Within r2SCAN, a freestanding (0001) thin film (t = 0.77 nm) of Al3Ir (P63/mmc) (6 atomic layers thick, Al termination on both sides, each cut 1.32 Å above the adjacent Al/Ir plane, at 300 K, current ∥ [11-20], atomic-sphere projection) (remark: magnetic here, unlike the bulk, perhaps spuriously; another spin state competes) is found to have a share of the ballistic conductance (layer 1 from the top, Al) of 8.7 %, a share of the ballistic conductance (layer 2 from the top, Al/Ir) of 37.5 % and a share of the ballistic conductance (layer 3 from the top, Al) of 3.7 %. Within r2SCAN, a freestanding (001) thin film (t = 1.75 nm) of TiSi (Pnma) (28-atomic-layer slab, Si/Ti-terminated on both sides with an as-cut spacing of 1.13 Å to the next Si/Ti layer, transport along [010] at 300 K, projected onto atomic spheres) is found to have a share of the ballistic conductance (layer 13 from the top, Ti) of 5.9 % and a share of the ballistic conductance (layer 14 from the top, Si) of 0.5 %. A freestanding (001) thin film (t = 0.79 nm) of W2N (I41/amd) (12 atomic planes, W termination top and bottom, termination plane 0.14 Å above the nearest N plane beneath, 300 K, I ∥ the more conductive in-plane <100> axis, sphere-projected) was studied in r2SCAN, where its share of the ballistic conductance (layer 1 from the top, W) equals 13.2 %, its share of the ballistic conductance (layer 2 from the top, N) equals 1.1 %, its share of the ballistic conductance (layer 3 from the top, W) equals 13.5 %, its share of the ballistic conductance (layer 4 from the top, W) equals 6.6 %, its share of the ballistic conductance (layer 5 from the top, N) equals 1.8 % and its share of the ballistic conductance (layer 6 from the top, W) equals 13.9 %. Within PBEsol, a free-standing 0.99 nm diameter [110] nanowire of Ni (Fm-3m) (18 atoms per repeat, 300 K, current along the wire, by projection on atomic spheres) is found to have a share of the ballistic conductance (on the undercoordinated atoms) of 70.0 %. A free-standing 2.43 nm thick (010) film of HfSi2 (Cmcm) (16 atomic layers, both faces Si-terminated and cut 2.10 Å above the next Hf layer, 300 K, current along [001], by projection on atomic spheres) was studied in r2SCAN, where its share of the ballistic conductance (layer 7 from the top, Hf) equals 7.0 % and its share of the ballistic conductance (layer 8 from the top, Si) equals 1.6 %. Within r2SCAN, a suspended 1.02 nm diameter [110]-oriented nanowire of TaN (Fm-3m) (24-atom Ta12N12 repeat unit, axial transport at 300 K, atomic-sphere projection) (remark: magnetic here, unlike the bulk, perhaps spuriously; another spin state competes) is found to have a share of the ballistic conductance (on the undercoordinated atoms) of 63.0 %. Within r2SCAN, a freestanding (001) thin film (t = 1.17 nm) of TaAs (I41md) (ordered adsorption of 8.4 O atoms per nm² on the top Ta face of an asymmetrically terminated film 8 atomic layers thick, current flow at 300 K along the in-plane <100> direction that conducts less, from projections on atom-centered spheres) is found to have a share of the ballistic conductance (on the adsorbed O) of 2.9 %, a share of the ballistic conductance (layer 1 from the top, Ta) of 48.7 %, a share of the ballistic conductance (layer 2 from the top, As) of 3.6 %, a share of the ballistic conductance (layer 3 from the top, Ta) of 11.3 %, a share of the ballistic conductance (layer 4 from the top, As) of 1.6 % and a share of the ballistic conductance (layer 5 from the top, Ta) of 7.3 %. Within r2SCAN, a suspended 0.77 nm diameter [100]-oriented nanowire of Pt2Si (I4/mmm) (12-atom Pt8Si4 repeat unit, axial transport at 300 K, atomic-sphere projection) is found to have a share of the ballistic conductance (on the undercoordinated atoms) of 83.0 %. Within r2SCAN, a free-standing 0.76 nm thick (111) film of OsSi (Pm-3m) (9 atomic layers, both faces Si-terminated, 300 K, current along [10-1], by projection on atomic spheres) is found to have a share of the ballistic conductance (layer 1 from the top, Si) of 4.3 %, a share of the ballistic conductance (layer 2 from the top, Os) of 25.7 %, a share of the ballistic conductance (layer 3 from the top, Si) of 3.5 %, a share of the ballistic conductance (layer 4 from the top, Os) of 16.0 % and a share of the ballistic conductance (layer 5 from the top, Si) of 0.9 %. Within r2SCAN, a free-standing 0.76 nm thick (111) film of CoSi (P213) (12 atomic layers, unlike faces with the top one Co-terminated and cut 0.71 Å above the next Si layer, with 3 O atoms/nm² adsorbed in an ordered layer on the top face, 300 K, current along [10-1], by projection on atomic spheres) (remark: magnetic here, unlike the bulk, perhaps spuriously; functionals differ widely on its moments; very sensitive to the Fermi level) is found to have a share of the ballistic conductance (layer 6 from the top, Si) of 2.4 %, a share of the ballistic conductance (layer 7 from the top, Co) of 21.6 %, a share of the ballistic conductance (layer 8 from the top, Si) of 1.1 %, a share of the ballistic conductance (layer 9 from the top, Co) of 5.7 %, a share of the ballistic conductance (layer 10 from the top, Si) of 3.9 % and a share of the ballistic conductance (layer 11 from the top, Co) of 28.2 %. Within r2SCAN, a freestanding (001) thin film (t = 1.23 nm) of PdSi (Pnma) (16-atomic-layer slab, Si-terminated on both sides, unrelaxed spacing of 0.73 Å to the subsurface Pd layer, T = 300 K, transport along [010], projected onto atomic spheres) is found to have a share of the ballistic conductance (layer 1 from the top, Si) of 7.1 %, a share of the ballistic conductance (layer 2 from the top, Pd) of 10.7 %, a share of the ballistic conductance (layer 3 from the top, Pd) of 8.4 %, a share of the ballistic conductance (layer 4 from the top, Si) of 3.3 %, a share of the ballistic conductance (layer 5 from the top, Si) of 2.7 % and a share of the ballistic conductance (layer 6 from the top, Pd) of 7.5 %. A freestanding (010) thin film (t = 3.09 nm) of TiSi2 (Fddd) (a < b < c, 45 atomic layers, both surfaces Si-terminated and cut 0.72 Å above the next Ti layer, T = 300 K, transport along [100], projected onto atomic spheres) was studied in r2SCAN, where its share of the ballistic conductance (layer 7 from the top, Si) equals 0.5 %, its share of the ballistic conductance (layer 8 from the top, Ti) equals 5.0 %, its share of the ballistic conductance (layer 9 from the top, Si) equals 0.6 %, its share of the ballistic conductance (layer 10 from the top, Si) equals 0.6 %, its share of the ballistic conductance (layer 11 from the top, Ti) equals 5.0 % and its share of the ballistic conductance (layer 12 from the top, Si) equals 0.5 %. Within r2SCAN, a free-standing 1.07 nm thick (10-11) film of VSi2 (P6222) (23 atomic layers, both faces Si-terminated and cut 0.60 Å above the next Si layer, 300 K, current along [1-210], by projection on atomic spheres) (remark: magnetic here, unlike the bulk, perhaps spuriously; functionals differ widely on its moments) is found to have a share of the ballistic conductance (layer 7 from the top, Si) of 0.3 %, a share of the ballistic conductance (layer 8 from the top, Si) of 0.4 %, a share of the ballistic conductance (layer 9 from the top, Si) of 0.4 %, a share of the ballistic conductance (layer 10 from the top, Si) of 0.3 %, a share of the ballistic conductance (layer 11 from the top, V/Si) of 10.3 % and a share of the ballistic conductance (layer 12 from the top, V) of 7.8 %. A freestanding (0001) thin film (t = 2.99 nm) of Ru (P63/mmc) (14-atomic-layer slab, ordered H adsorption on the top side at 7.9 × 10¹⁴ atoms/cm², conduction along [11-20] at 300 K, site-projected within atomic spheres) was studied in r2SCAN, where its share of the ballistic conductance (layer 6 from the top) equals 6.8 %, its share of the ballistic conductance (layer 7 from the top) equals 7.2 %, its share of the ballistic conductance (layer 8 from the top) equals 7.1 %, its share of the ballistic conductance (layer 9 from the top) equals 6.8 %, its share of the ballistic conductance (layer 10 from the top) equals 7.0 % and its share of the ballistic conductance (layer 11 from the top) equals 7.0 %. Within r2SCAN, a free-standing 0.66 nm diameter [2-1-10] nanowire of Ni2Al3 (P-3m1) (10 atoms per repeat, as Al6Ni4, 300 K, current along the wire, by projection on atomic spheres) is found to have a share of the ballistic conductance (on the undercoordinated atoms) of 98.0 %. A freestanding (0001) thin film (t = 2.08 nm) of Pt2Al3 (P-3m1) (20-atomic-layer slab, Al-terminated on both sides, unrelaxed spacing of 0.97 Å to the subsurface Pt layer, T = 300 K, transport along [11-20], projected onto atomic spheres) was studied in r2SCAN, where its share of the ballistic conductance (layer 7 from the top, Pt) equals 10.5 %, its share of the ballistic conductance (layer 8 from the top, Al) equals 1.8 %, its share of the ballistic conductance (layer 9 from the top, Pt) equals 10.5 % and its share of the ballistic conductance (layer 10 from the top, Al) equals 1.7 %.